HfTe (P-6m2)
functional: GGA-PBEsol
density of states within about 0.4 eV of the Fermi level: 0.188 states/eV per atom

SbSe (C2/m)
functional: r2SCAN+D4
theoretical gap between filled and empty levels: 0.000 eV

InMg2N(11-20) surface (R-3m), 4.8 Å film
functional: HSE06 hybrid DFT
remark: doubtful: it includes the strain energy of another functional's geometry
surface energy: 1.30 J/m2

Pd2Se3Sn (P-3), neutral vacancy on the Se sublattice (VSe), 36-atom cell, from the pure elements
functional: HSE06 hybrid DFT
remark: doubtful: it includes the strain energy of another functional's geometry
formation energy: 0.95 eV

Sn4Si4CGe7 (Cm), Ga substituting for Sn (site 3 of 4), 25% Ga
functional: HSE06 hybrid DFT
theoretical gap between filled and empty levels: 0.000 eV

Pd2In3 (P-3m1)
functional: WC
density of states within about 0.2 eV of the Fermi level: 0.298 states/eV per atom

Hg2SeTe(110) surface (Pmn21), 8.0 Å film
functional: mBEEF
electron affinity: 4.45 eV

Na2CdMnCl6 (R3)
functional: MS0
largest spin moment on one atom: 4.559 μB